DFT results

hybrid DFT (HSE06) run on interstitial-type O defect near the boundary of non-crystalline HfO2 on non-crystalline In2O3, inside the amorphous HfO2 film, 3.4 Å off interface 2, 0 state bonded to 3 hafnium and 1 oxygen, -2 state bonded to 3 hafnium (remark: one site in one model; shallow levels aren't counted) finished: stable charge across the gap of amorphous In2O3 = 0.00 e